At the PBE+D3(BJ) level, a free-standing 2D crystal of S5TaV (space group Pmm2, orthorhombic) (1L) shows a mean nearest-neighbor separation of 2.235 angstrom, a vertical height h between the lowest and highest atoms of 6.205 angstrom, a lattice constant a of 4.237 angstrom and a unit-cell edge length b of 4.721 angstrom.
At the PBEsol level, Cd2S2SeZn(100) (space group Imm2, orthorhombic) (8.1 Å thick) shows a mean nearest-neighbor separation of 2.373 angstrom, a film thickness measured between the outermost atomic centers of 6.537 angstrom and a closest atom–atom distance of 2.248 angstrom.
According to r²SCAN+D3(BJ), a free-standing 2D crystal of alpha-divanadium pentoxide (2 ML) has a mean nearest-neighbor separation of 1.684 angstrom, a vertical height h between the lowest and highest atoms of 8.576 angstrom and a mean spacing of neighbouring layers of 4.385 angstrom.
At the PBE level, the (100) surface of LuNi2B2C (space group I4/mmm) (6.9 Å film) shows a mean nearest-neighbor separation of 1.825 angstrom, a film thickness measured between the outermost atomic centers of 5.401 angstrom and a closest atom–atom distance of 1.456 angstrom.
At the PBEsol level, Co2Fe(11-20) (space group P-3m1, trigonal) (3.7 Å thick) shows a mean nearest-neighbor separation of 2.319 angstrom, a film thickness measured between the outermost atomic centers of 2.385 angstrom and a closest atom–atom distance of 2.214 angstrom.
At the r²SCAN+D3(BJ) level, a sheet of Sn2S3Se (space group C2/m) (2 layers) shows a mean nearest-neighbor separation of 2.592 angstrom, a vertical height h between the lowest and highest atoms of 9.144 angstrom and a mean spacing of neighbouring layers of 5.966 angstrom.
According to PBEsol, the (010) surface of ZrPtGe2 (space group Pmn21) (12.4 Å film) has a mean nearest-neighbor separation of 2.590 angstrom, a film thickness measured between the outermost atomic centers of 10.91 angstrom and a closest atom–atom distance of 2.502 angstrom.
At the PBEsol level, a film, in (110) orientation, of N3Sc2Y (approximately 9 Å thick, {100} in cubic notation, with gallium replacing the outermost yttrium) shows a mean nearest-neighbor separation of 2.157 angstrom, a vertical height h between the lowest and highest atoms of 6.854 angstrom and a substituent–host nearest-neighbor distance in the film of 2.024 angstrom.
At the PBEsol level, As3GaIn2(010) (space group Imm2, orthorhombic) (12.6 Å thick) shows a mean nearest-neighbor separation of 2.522 angstrom, a film thickness measured between the outermost atomic centers of 10.86 angstrom and a closest atom–atom distance of 2.461 angstrom.
According to PBE, Cu2Ni(110) (space group C2/m, monoclinic) (4.9 Å thick) has a mean nearest-neighbor separation of 2.436 angstrom, a film thickness measured between the outermost atomic centers of 3.928 angstrom and a closest atom–atom distance of 2.367 angstrom.
According to PBEsol, a free-standing 2D crystal of PSbSe6Sr2 has a mean nearest-neighbor separation of 2.511 angstrom, a vertical height h between the lowest and highest atoms of 3.635 angstrom, a lattice constant a of 7.018 angstrom, an average nearest-neighbor distance around Sb (CN = 4) of 2.509 angstrom and an average nearest-neighbor distance around P (CN = 4) of 2.293 angstrom.
At the PBEsol level, Fe2MnNi9(0001) (space group P-3m1, trigonal) (6.1 Å thick) shows a mean nearest-neighbor separation of 2.443 angstrom, a film thickness measured between the outermost atomic centers of 3.975 angstrom and a closest atom–atom distance of 2.442 angstrom.
According to LDA, the (100) surface of zirconium(IV) oxide (ZrO2) (space group P42/nmc, tetragonal) (7.1 Å thick) has a mean nearest-neighbor separation of 1.984 angstrom, a film thickness measured between the outermost atomic centers of 5.600 angstrom and a closest atom–atom distance of 1.966 angstrom.
According to PBE, AlCu(001) (space group Pmmn, orthorhombic) (20.7 Å thick) has a mean nearest-neighbor separation of 2.556 angstrom, a film thickness measured between the outermost atomic centers of 19.30 angstrom and a closest atom–atom distance of 2.526 angstrom.
According to PBEsol, 15R-zinc monosulfide(11-20) (7.6 Å thick) has a mean nearest-neighbor separation of 2.261 angstrom, a film thickness measured between the outermost atomic centers of 6.040 angstrom and a closest atom–atom distance of 2.237 angstrom.
At the r²SCAN+D3(BJ) level, a free-standing 2D crystal of γ-gallium monoselenide (space group R3m, rhombohedral) (1L) shows a mean nearest-neighbor separation of 2.446 angstrom, a vertical height h between the lowest and highest atoms of 4.755 angstrom and a lattice constant a of 3.752 angstrom.
According to PBE, AlB2-type vanadium diboride(11-20) (9.0 Å thick) has a mean nearest-neighbor separation of 1.900 angstrom, a film thickness measured between the outermost atomic centers of 7.526 angstrom and a closest atom–atom distance of 1.689 angstrom.
According to PBE, CuNiPtZn(110) (space group Pmm2, orthorhombic) (4.3 Å thick) has a mean nearest-neighbor separation of 2.564 angstrom, a film thickness measured between the outermost atomic centers of 2.507 angstrom and a closest atom–atom distance of 2.492 angstrom.
According to PBEsol, the (001) surface of Ta2NbSi6 (space group C222) (6.6 Å film) has a mean nearest-neighbor separation of 2.592 angstrom, a film thickness measured between the outermost atomic centers of 4.511 angstrom and a closest atom–atom distance of 2.544 angstrom.
At the PBE level, the (0001) surface of Na3As-type Rb3As (space group P63/mmc) (5.4 Å film) shows a mean nearest-neighbor separation of 3.711 angstrom, a film thickness measured between the outermost atomic centers of 3.857 angstrom and a closest atom–atom distance of 3.565 angstrom.
According to PBEsol, a free-standing 2D crystal of Ge2OSe7Sn2 has a mean nearest-neighbor separation of 2.421 angstrom, a vertical height h between the lowest and highest atoms of 3.212 angstrom, a lattice constant a of 7.169 angstrom, a unit-cell edge length b of 12.59 angstrom, an average nearest-neighbor distance around O (CN = 3) of 2.126 angstrom and an average nearest-neighbor distance around Se (CN = 3) of 2.628 angstrom.
At the PBEsol level, HfN2W(11-20) (space group P-6m2, hexagonal) (8.8 Å thick) shows a mean nearest-neighbor separation of 2.112 angstrom, a film thickness measured between the outermost atomic centers of 7.482 angstrom and a closest atom–atom distance of 2.002 angstrom.
At the PBE level, the (100) surface of NbMoSi4 (space group Cmmm) (6.9 Å film) shows a mean nearest-neighbor separation of 2.587 angstrom, a film thickness measured between the outermost atomic centers of 4.659 angstrom and a closest atom–atom distance of 2.527 angstrom.
At the PBEsol level, BiK2SbTe4(010) (space group C2/m, monoclinic) (6.7 Å thick) shows a mean nearest-neighbor separation of 3.138 angstrom, a film thickness measured between the outermost atomic centers of 5.133 angstrom and a closest atom–atom distance of 2.925 angstrom.
At the PBEsol level, As2In3P(010) (space group Imm2, orthorhombic) (6.4 Å thick) shows a mean nearest-neighbor separation of 2.581 angstrom, a film thickness measured between the outermost atomic centers of 4.769 angstrom and a closest atom–atom distance of 2.558 angstrom.
At the PBE+D3(BJ) level, a free-standing 2D crystal of CdI2-type stannic selenide (5 ML) shows a mean nearest-neighbor separation of 2.731 angstrom, a vertical height h between the lowest and highest atoms of 27.26 angstrom and a mean spacing of neighbouring layers of 6.016 angstrom.
According to PBEsol, BaPb(100) (space group Cmcm, orthorhombic) (7.9 Å thick) has a mean nearest-neighbor separation of 3.315 angstrom, a film thickness measured between the outermost atomic centers of 5.210 angstrom and a closest atom–atom distance of 3.030 angstrom.
At the PBE level, AgAu(10-11) (space group R-3m, rhombohedral) (5.0 Å thick) shows a mean nearest-neighbor separation of 2.781 angstrom, a film thickness measured between the outermost atomic centers of 3.204 angstrom and a closest atom–atom distance of 2.777 angstrom.
At the PBE level, pyrite-type palladium diselenide(001) (6.3 Å thick) shows a mean nearest-neighbor separation of 2.489 angstrom, a film thickness measured between the outermost atomic centers of 4.837 angstrom and a closest atom–atom distance of 2.458 angstrom.
According to PBE, the (001) surface of PtPd2 (space group I4/mmm) (17.8 Å film) has a mean nearest-neighbor separation of 2.781 angstrom, a film thickness measured between the outermost atomic centers of 15.75 angstrom and a closest atom–atom distance of 2.771 angstrom.
At the PBE level, NiAs-type chromium(II) telluride(10-10) (7.1 Å thick) shows a mean nearest-neighbor separation of 2.823 angstrom, a film thickness measured between the outermost atomic centers of 5.933 angstrom and a closest atom–atom distance of 2.820 angstrom.
At the r2SCAN level, the (11-20) surface of calcium carbodiimide (CaCN2) (space group R-3m, rhombohedral) (7.4 Å thick) shows a mean nearest-neighbor separation of 1.514 angstrom, a film thickness measured between the outermost atomic centers of 5.445 angstrom and a closest atom–atom distance of 1.228 angstrom.